r²SCAN+U gives Cs2KMoF6 [Fm-3m] an occupation n_5p per Cs atom of 6.0, an occupied Cs 5p band centre relative to the VBM of -7.56 eV, an occupation n_3p per K atom of 6.0, an occupied K 3p band centre relative to the VBM of -12.15 eV, an occupation n_4d per Mo atom of 3.9 and an occupied Mo 4d band centre relative to the VBM of -2.38 eV.
DFT (r2SCAN) gives orthorhombic Mn<sub>6</sub>CoRu [Cmmm, orthorhombic] an occupation n_3d per Mn atom of 5.6, an occupied Mn 3d band centre relative to E<sub>F</sub> of -3.31 eV, an occupation n_3d per Co atom of 7.9, an occupied Co 3d band centre relative to E<sub>F</sub> of -2.24 eV, an occupation n_4d per Ru atom of 7.6 and an occupied Ru 4d band centre relative to E<sub>F</sub> of -2.50 eV.
DFT (r2SCAN) predicts that hexagonal MoCrP<sub>2</sub> [P6<sub>3</sub>/mmc, hexagonal] has an occupation n_4d per Mo atom of 5.4, an occupied Mo 4d band centre relative to E<sub>F</sub> of -3.49 eV, an occupation n_3d per Cr atom of 5.1, an occupied Cr 3d band centre relative to E<sub>F</sub> of -2.60 eV, an occupation n_3p per P atom of 3.6 and an occupied P 3p band centre relative to E<sub>F</sub> of -4.55 eV.
DFT (r2SCAN) predicts that tetragonal Ni<sub>12</sub>Sn<sub>3</sub>Sb [P4/mmm, tetragonal] has an occupation n_3d per Ni atom of 8.9, an occupied Ni 3d band centre relative to E<sub>F</sub> of -1.89 eV, an occupation n_5s per Sn atom of 1.5, an occupied Sn 5s band centre relative to E<sub>F</sub> of -8.65 eV, an occupation n_5p per Sn atom of 2.9 and an occupied Sn 5p band centre relative to E<sub>F</sub> of -4.65 eV.
DFT (r2SCAN) predicts that tetragonal MgZr<sub>3</sub>Zn<sub>4</sub> [I4/mmm, tetragonal] has an occupation n_4d per Zr atom of 3.7, an occupied Zr 4d band centre relative to E<sub>F</sub> of -1.82 eV, an occupation n_3d per Zn atom of 9.9 and an occupied Zn 3d band centre relative to E<sub>F</sub> of -7.46 eV.
DFT (r2SCAN) predicts that YZr2Rh [P4mm] has an occupation n_4d per Y atom of 2.1, an occupied Y 4d band centre relative to E<sub>F</sub> of -1.89 eV, an occupation n_4d per Zr atom of 3.0, an occupied Zr 4d band centre relative to E<sub>F</sub> of -1.55 eV, an occupation n_4d per Rh atom of 8.4 and an occupied Rh 4d band centre relative to E<sub>F</sub> of -2.85 eV.
DFT (r2SCAN) gives rhombohedral Mn<sub>2</sub>ZnC [R3m, rhombohedral] an occupation n_3d per Mn atom of 5.7, an occupied Mn 3d band centre relative to E<sub>F</sub> of -2.75 eV, an occupation n_3d per Zn atom of 10, an occupied Zn 3d band centre relative to E<sub>F</sub> of -7.26 eV, an occupation n_2p per C atom of 3.4 and an occupied C 2p band centre relative to E<sub>F</sub> of -5.25 eV.
DFT (r2SCAN) gives tetragonal ordered Mg<sub>0.5</sub>Zn<sub>0.5</sub>Pd<sub>7</sub> [P4/mmm, tetragonal] an occupation n_4d per Pd atom of 9.3, an occupied Pd 4d band centre relative to E<sub>F</sub> of -2.53 eV, an occupation n_3d per Zn atom of 10 and an occupied Zn 3d band centre relative to E<sub>F</sub> of -6.91 eV.